DFT results

Crystal; Symmetry; System; Functional; Remark; Result
(0 1 0) Ga2CrSb2 surface; Ibam; slab thickness = 17.5 Å; DFT (PBEsol); -; "mean nearest-neighbor separation 2.643 Å; film thickness measured between the outermost atomic centers 15.39 Å; shortest nearest-neighbor distance 2.591 Å"
CaPuO4; R-3m; -; PBEsol+U; doubtful; "DOS within ~0.4 eV of E_F 0.044 states/eV per atom; spin polarization near the Fermi level 99.35 %"
(1 1 0) Cd2SPo surface; I-42d; slab thickness = 4.4 Å; MS0; -; E_vac − E_CBM 3.5 eV
(1 1 0) In6P2As3Sb surface; P2/m; slab thickness = 10.3 Å; DFT-LDA; -; DOS within ~0.2 eV of E_F 0.279 states/eV per atom
ordered GaAs0.75Sb0.25; I-42m; neutral Ga-on-As antisite defect (GaAs) (site 1 of 2), 40-atom simulation cell; r2SCAN meta-GGA; -; "mean outward NN displacement Δr around the defect -0.019 Å; largest displacement of a host atom 0.089 Å"
Al2Ga5PAs6; I-4m2; neutral Ga vacancy (VGa) (site 1 of 3), 28-atom supercell, elemental reference states; DFT (PBEsol); -; defect formation enthalpy ΔH_f 3.4 eV
Cu3Ag2; P4/mmm; -; HSE06 hybrid DFT; -; DOS within ~0.2 eV of E_F 0.237 states/eV per atom
(1 0 0) Al2GaN3 surface; I-4m2; slab thickness = 7.8 Å; HSE06 hybrid DFT; -; surface energy σ 2.3 J m-2
Pt5Rh2Ag2; Imm2; -; r2SCAN+rVV10; -; DOS within ~0.4 eV of E_F 1.393 states/eV per atom
(1 1 0) AlZnCoRh surface; F-43m; slab thickness = 8.2 Å; HSE12s; -; magnetic moment per atom 0.4 μB/atom
ordered Au4AgIn0.5Ga0.5; C2/m; -; DFT (PBEsol); -; ΔH_f -0.1 eV/atom
(0 1 0) AuCsSe3 surface; C2/c; slab thickness = 13.1 Å; HSE06 hybrid DFT; -; theoretical lowest direct band-gap energy E_dir 2.335 eV
NiIr2; -; slab model of the (001) surface, slab thickness ca. 12 Å, Miller indices {110} in the underlying cubic lattice, Pd substitution at the outermost Ir positions; mBEEF; -; DOS within ~0.2 eV of E_F 1.194 states/eV per atom
Sc3CF3; R-3; atomically thin sheet, 1L; HSE06+D3(BJ); doubtful: it includes the strain energy of another functional's geometry; ΔH_f -2.6 eV/atom
ordered Rb2S0.5Te0.5; R-3m; -; r2SCAN meta-GGA; -; average volume per atom 45 Å^3/atom
Sn4Ag; Ccce; -; DFT-LDA; doubtful: it includes the strain energy of another functional's geometry; ΔH_f 0.0 eV/atom